Computed values

We ran r2SCAN on GdSnGe [Cmcm, #63] and found that its resistivity–mean free path product along the worst axis is 42.5 ×10⁻¹⁶ Ω m². We ran r²SCAN+rVV10 on Ag3ReBr6Cl2 [C2/m] and found that its resistivity–mean free path product along the worst axis is 143 ×10⁻¹⁶ Ω m² and its transport spin polarisation is 100 %. When Ca3MnNb3N8 [R-3m] is calculated with r2SCAN, the resistivity–mean free path product along the worst axis is 59.4 ×10⁻¹⁶ Ω m². When Sc6Sb5As [C2/m, #12] is calculated with r2SCAN, the resistivity–mean free path product along the worst axis is 51.8 ×10⁻¹⁶ Ω m². When Sc5Mg5Ag2 [C2/m, #12] is calculated with r2SCAN, the resistivity–mean free path product along the worst axis is 19.7 ×10⁻¹⁶ Ω m² and the transport spin polarisation is -9 %. When ZrTaB3 [Cmcm] is calculated with r2SCAN, the resistivity–mean free path product along the worst axis is 25.4 ×10⁻¹⁶ Ω m². We ran r2SCAN on Sr3Ni [Pnma] and found that its resistivity–mean free path product along the worst axis is 69.6 ×10⁻¹⁶ Ω m². We ran r2SCAN on HfZrBiAs [P-6m2, #187] and found that its resistivity–mean free path product along the worst axis is 56.9 ×10⁻¹⁶ Ω m². When Mg2Ag2Au [C2/m] is calculated with r2SCAN, the resistivity–mean free path product along the worst axis is 11.8 ×10⁻¹⁶ Ω m². When V6Mn5Co [Immm, #71] is calculated with r2SCAN, the resistivity–mean free path product along the worst axis is 17.7 ×10⁻¹⁶ Ω m² and the transport spin polarisation is -6 %. We ran r²SCAN+U on MnFeO4 [P2/c] and found that its resistivity–mean free path product along the worst axis is 87.6 ×10⁻¹⁶ Ω m² and its transport spin polarisation is 100 %. When La2In3SnTe6 [C2/m, #12] is calculated with r²SCAN+rVV10, the resistivity–mean free path product along the worst axis is 84.6 ×10⁻¹⁶ Ω m². We ran r2SCAN on Mg3Ga5 [Cmcm] and found that its resistivity–mean free path product along the worst axis is 35.0 ×10⁻¹⁶ Ω m². We ran r2SCAN on YZrGa4 [Immm, #71] and found that its resistivity–mean free path product along the worst axis is 22.1 ×10⁻¹⁶ Ω m². We ran r2SCAN on PdAl7 [Cmcm, #63] and found that its resistivity–mean free path product along the worst axis is 10.7 ×10⁻¹⁶ Ω m². When La6Ge2AsS3 [C2/m, #12] is calculated with r²SCAN+rVV10, the resistivity–mean free path product along the worst axis is 50.1 ×10⁻¹⁶ Ω m². When Sr2Au12Zn5 [R-3m, #166] is calculated with r2SCAN, the resistivity–mean free path product along the worst axis is 17.0 ×10⁻¹⁶ Ω m². We ran r2SCAN on MnAu8In2 [Immm, #71] and found that its resistivity–mean free path product along the worst axis is 12.8 ×10⁻¹⁶ Ω m² and its transport spin polarisation is 24 %. We ran r2SCAN on MnPd4Pt [P2/m, #10] and found that its resistivity–mean free path product along the worst axis is 12.9 ×10⁻¹⁶ Ω m². When La8AsP3S4 [R-3m, #166] is calculated with r²SCAN+rVV10, the resistivity–mean free path product along the worst axis is 21.4 ×10⁻¹⁶ Ω m². When Zr8C3Sb2N3 [P-3m1, #164] is calculated with r2SCAN, the resistivity–mean free path product along the worst axis is 38.5 ×10⁻¹⁶ Ω m². We ran r2SCAN on TaNbAu2 [Pmma, #51] and found that its resistivity–mean free path product along the worst axis is 13.4 ×10⁻¹⁶ Ω m². We ran r2SCAN on MgHf2Pt3 [Imma] and found that its resistivity–mean free path product along the worst axis is 18.3 ×10⁻¹⁶ Ω m². We ran r2SCAN on Sr2Pd4AuSn3 [P-4m2] and found that its resistivity–mean free path product along the worst axis is 27.7 ×10⁻¹⁶ Ω m².